Computed values

Zn8LaCa3 (R3m, no. 160) | r2SCAN | D(E_F) 0.49 per eV per atom
IrRh2K3Se6 (C2/m, no. 12) | r2SCAN | calculated direct gap E_g,dir with spin-orbit coupling included 1.17 eV
Sn2Hf6As (P-62m, no. 189) | r2SCAN | ⟨V_Bader⟩(Hf) 18.0 Å³ | ⟨V_Bader⟩(Sn) 28.7 Å³ | ⟨V_Bader⟩(As) 23.1 Å³
AuPd2Nb (Pmmn, no. 59) | r2SCAN | ΔE_f -0.35 eV/atom